Simulation summary

r2SCAN+rVV10 gives K3Bi2PuS6 in C2/m an electrons per atom (filled shells, K 3p) of 6.0, a band centre from the valence band top (filled shells, K 3p) of -14.08 eV, an electrons per atom (filled shells, Bi 6s) of 2.0, a band centre from the valence band top (filled shells, Bi 6s) of -10.44 eV, an electrons per atom (filled shells, Bi 6p) of 2.1 and an electrons per atom (filled shells, Pu 6d) of 2.0.
r²SCAN predicts that DyNiIn intermetallic in P-62m, No. 189 has an electrons per atom (filled shells, In 5p) of 2.3 and a band centre from the Fermi level (filled shells, In 5p) of -2.49 eV.